Calculated properties

We ran r²SCAN on TlAgO2 [R-3m] and found that its elastic stiffness constant C11 is 128 GPa, its elastic stiffness constant C12 is 74.0 GPa, its elastic stiffness constant C13 is 82.7 GPa, its elastic stiffness constant C33 is 261 GPa, its elastic stiffness constant C44 is 4.8 GPa and its elastic stiffness constant C14 is 2.6 GPa. We ran r²SCAN on Ba2LaTaO6 [C2/m, #12] and found that its elastic stiffness constant C44 is 35.9 GPa, its elastic stiffness constant C55 is 66.1 GPa, its elastic stiffness constant C66 is 29.7 GPa, its elastic stiffness constant C15 is 9.0 GPa, its elastic stiffness constant C25 is -16.6 GPa and its elastic stiffness constant C35 is -14.5 GPa.